Computed values

With optB86b-vdW, we obtain for chalcopyrite SnCdAs2 [I-42d, no. 122] a longitudinal acoustic velocity (v_L) of 3.83 km/s, a transverse speed of sound of 2.02 km/s and a Debye temperature T_D of 218 K. As measured, it has a transverse speed of sound of 2.06 km/s and a Debye temperature of 223 K (from elastic constants).

Calculations on AgGdGe [P-62m, no. 189] with revPBE+D3 yield a longitudinal acoustic velocity (v_L) of 4.24 km/s, a transverse speed of sound of 2.46 km/s and a Debye temperature T_D of 298 K.